Computed values

Calculations on [Au(C3H2O4)(OH)(H2O)] in aqueous solution (square planar, singlet, ligand bound by 2 carboxyl O; ligand, in any protonation state: malonate) with B3LYP-D4/C-PCM with no outer waters yield a shortest Au–O(carboxyl) bond length of 1.974 Å, a longest bond distance between Au and a carboxyl O of the ligand of 2.017 Å, an Au–O(hydroxo) bond length of 1.967 Å and an Au–O(H2O) bond length of 2.062 Å.